Within r²SCAN, an As atom occupying a Ge lattice site (site 1 of 3) in SiGe (P3m1) (1 in 12) is found to have a lattice constant a of 3.931 angstrom, a c-axis lattice parameter of 9.562 angstrom, a mean dopant–neighbour distance over the 4 closest atoms of 2.467 angstrom and an atomic volume change ΔΩ/Ω$_{0}$ of -0.059 %. Within PET-OMat-S (machine-learned potential), La$_{2}$Ni$_{3}$Si$_{2}$ (C2/m) (remark: without LO-TO splitting) is found to have a highest-frequency Γ mode without LO–TO splitting of 363 1/cm. A Zn atom occupying a Hg lattice site in MgCd$_{2}$HgSe$_{4}$ (I$\bar{4}$2m) (1 in 5) was studied in HSE06, where its calculated largest E$_{g}$ near the Fermi energy equals 1.756 eV and its calculated HOMO-LUMO energy gap ΔE$_{HL}$ equals 1.756 eV. Within r²SCAN, a thin (100)-oriented layer of CaCu$_{9}$Cd$_{2}$ (about 8 Å thick, with Ag for the outermost Cd) is found to have a density of electronic states g(E) within roughly 0.2 eV on either side of the Fermi level of 0.378 states/eV per atom. A neutral Ag-on-Cr antisite in CrAg7 (Fm-3m) (32-atom cell, Cr-rich) was studied in PET-OMat-S (machine-learned potential), where its energy of formation equals -1.2 eV. Within MACE-MPA-0 (machine-learned potential), Sr$_{2}$Sb$_{2}$O$_{2}$S$_{3}$ (C2/m) is found to have an E$_{f}$ of -1.6 eV atom⁻¹. Cu$_{8}$GaSi$_{2}$ (Immm) was studied in MACE-MPA-0 (machine-learned potential), where its volume equals 13 Å³/atom. An As atom occupying a N lattice site in Hf$_{3}$ZrCN$_{3}$ (Pm$\bar{3}$m) (1 in 12) was studied in r²SCAN, where its density of electronic states g(E) within roughly 0.4 eV on either side of the Fermi level equals 0.280 states/eV per atom.